Calculated properties

Calculations on antipolar orthorhombic (Pbca) ZrO2 with Ca on 3.12% of the cation sites and compensating vacancies on 1.56% of the O sites (clamped to the polar phase's (111) plane at -2% biaxial strain, in its own lowest orientation, one quasi-random Zr31CaO63 cell) with HSE06 on r2SCAN+rVV10 geometries (remark: not checked against measurements) yield a theoretical E_gap (counting any defect levels) of 5.25 eV.